DFT results

## Ge (space group Fd$\bar{3}$m, cubic), Sb_Ge at the 90° Shockley partial, Burgers vector 1/6⟨112⟩, line along ⟨110⟩, glide plane (111), core structure: glide set, with the single-period reconstruction, one defect per 16.1 Å of line
r²SCAN results
remark: this method missed its lab check in Si
E$_{b}$ to the dislocation (E$_{b}$ > 0 attractive), E$_{F}$ − E$_{VBM}$ = 0.02 eV: 0.22 eV
E$_{b}$ to the dislocation (E$_{b}$ > 0 attractive), E$_{F}$ − E$_{VBM}$ = 0.25 eV: 0.56 eV

## Ag (space group Fm$\bar{3}$m, cubic), Ta_Ag at the 1/2⟨110⟩ edge dislocation, b = 1/2⟨110⟩, line direction ⟨112⟩, slip plane (111), defect spacing of 9.9 Å along the line
RPBE on PBEsol geometries results
remark: the same calculation in r2SCAN missed its lab check; only the best place tried, as it's hardly bound or is repelled
binding energy to the dislocation (positive = attractive): -0.01 eV

## InP (space group F$\bar{4}$3m, cubic), interstitial beryllium at the 90° Shockley partial with an phosphorus core, Burgers vector 1/6⟨112⟩, line along ⟨110⟩, glide plane (111), core structure: glide set, with the double-period reconstruction, one defect per 16.7 Å of line
HSE06 on r2SCAN geometries results
remark: the same calculation in r2SCAN missed its lab check in Si
E$_{b}$ to the dislocation (E$_{b}$ > 0 attractive), E$_{F}$ − E$_{VBM}$ = 0.55 eV: 0.88 eV
E$_{b}$ to the dislocation (E$_{b}$ > 0 attractive), E$_{F}$ − E$_{VBM}$ = 1.35 eV: 3.66 eV

## Ta (space group Im-3m), interstitial O at the ⟨100⟩ edge dislocation, Burgers vector ⟨100⟩, line along ⟨011⟩, glide plane (011), one defect per 9.3 Å of line
r2SCAN on PBEsol geometries results
remark: this method missed its lab check
binding energy to the dislocation (positive = attractive): 0.72 eV

## CSi (space group P6$_{3}$mc, hexagonal), indium on the silicon sublattice at the Si core of a basal 90° Shockley partial, 4H polytype, Burgers vector 1/3⟨1-100⟩, line along ⟨11-20⟩, glide plane (0001), core structure: glide set, with the double-period reconstruction, one defect per 12.3 Å of line
HSE06 on r2SCAN geometries results
remark: the same calculation in r2SCAN missed its lab check in Si
E$_{b}$ to the dislocation (E$_{b}$ > 0 attractive), E$_{F}$ − E$_{VBM}$ = 0.6 eV: 2.14 eV
E$_{b}$ to the dislocation (E$_{b}$ > 0 attractive), E$_{F}$ − E$_{VBM}$ = 2.91 eV: 1.21 eV

## AsGa (space group F$\bar{4}$3m, cubic), As_Ga at the As core of the vacancy-type Frank partial, b = 1/3⟨111⟩, line direction ⟨110⟩, stacking fault on (111), lowest-energy core structure found, one defect per 16.0 Å of dislocation line
HSE06 on r2SCAN geometries results
remark: the same calculation in r2SCAN missed its lab check in Si; the clean core has a lower form, which was corrected for
E$_{b}$ to the dislocation (E$_{b}$ > 0 attractive), E$_{F}$ − E$_{VBM}$ = 0.26 eV: 0.76 eV
E$_{b}$ to the dislocation (E$_{b}$ > 0 attractive), E$_{F}$ − E$_{VBM}$ = 1.22 eV: 1.67 eV

## Mo (space group Im$\bar{3}$m, cubic), Mo-site Ga impurity at the mixed dislocation (b = 1/2⟨111⟩, character angle 71°), b = 1/2⟨111⟩, line direction ⟨111⟩, slip plane (110), defect spacing of 8.1 Å along the line
RPBE on PBEsol geometries results
remark: the same calculation in r2SCAN missed its lab check in other metals
binding energy to the dislocation (positive = attractive): 0.61 eV

## AlN (space group P63mc), Ca on Al's site at the threading mixed (a+c) dislocation, Burgers vector 1/3⟨11-23⟩, line along [0001], glide plane (1-100), lowest core structure found, one defect per 10.0 Å of line
r²SCAN results
remark: this method missed its lab check in Si; may not be converged with the cell's size
E$_{b}$ to the dislocation (E$_{b}$ > 0 attractive), E$_{F}$ − E$_{VBM}$ = 0.9 eV: 3.38 eV
E$_{b}$ to the dislocation (E$_{b}$ > 0 attractive), E$_{F}$ − E$_{VBM}$ = 3.58 eV: 2.92 eV

## GaP (space group F$\bar{4}$3m, cubic), substitutional Zn on the Ga site at the Ga-core 30° Shockley partial, Burgers vector 1/6⟨112⟩, line along ⟨110⟩, glide plane (111), core structure: glide set, with its core atoms paired along the line, one defect per 15.4 Å of line
dielectric-dependent r2SCAN hybrid on r2SCAN geometries results
remark: the same calculation in r2SCAN missed its lab check in Si; only the best place tried, as it's hardly bound or is repelled; includes the potential of a charged line, which depends on the cell
defect–dislocation interaction energy at E$_{F}$ = E$_{g}$/2 above the VBM, attraction counted as positive, charge +1 at the core and -1 in bulk: 0.06 eV

## Si (space group Fd$\bar{3}$m, cubic), interstitial Al at the perfect screw dislocation, Burgers vector 1/2⟨110⟩, line along ⟨110⟩, core structure: glide set, reconstructed with a double period, one defect per 15.4 Å of line
r²SCAN results
remark: this method missed its lab check
E$_{b}$ to the dislocation (E$_{b}$ > 0 attractive), E$_{F}$ − E$_{VBM}$ = 0.21 eV: 1.16 eV
E$_{b}$ to the dislocation (E$_{b}$ > 0 attractive), E$_{F}$ − E$_{VBM}$ = 0.57 eV: 1.68 eV

## AlAs (space group F$\bar{4}$3m, cubic), interstitial hydrogen at the 30° Shockley partial with an aluminum core, Burgers vector 1/6⟨112⟩, line along ⟨110⟩, glide plane (111), core structure: glide set, with its core atoms paired along the line, one defect per 16.1 Å of line
HSE06 on r2SCAN geometries results
remark: the same calculation in r2SCAN missed its lab check in Si; includes the potential of a charged line, which depends on the cell
defect–dislocation interaction energy at E$_{F}$ = E$_{g}$/2 above the VBM, attraction counted as positive, charge +1 at the core and -1 in bulk: 2.17 eV
segregation energy to the dislocation for charge state +1, sign chosen so that positive means attraction: 2.17 eV

## GaSb (space group F$\bar{4}$3m, cubic), zinc on the gallium sublattice at the Sb-core 30° Shockley partial dislocation, Burgers vector 1/6⟨112⟩, line along ⟨110⟩, glide plane (111), core structure: glide set, with its core atoms paired along the line, one defect per 17.3 Å of line
r²SCAN results
remark: this method missed its lab check in Si; includes the potential of a charged line, which depends on the cell
E$_{b}$ to the dislocation (E$_{b}$ > 0 attractive), E$_{F}$ − E$_{VBM}$ = 0.09 eV: 0.26 eV
E$_{b}$ to the dislocation (E$_{b}$ > 0 attractive), E$_{F}$ − E$_{VBM}$ = 0.36 eV: 0.26 eV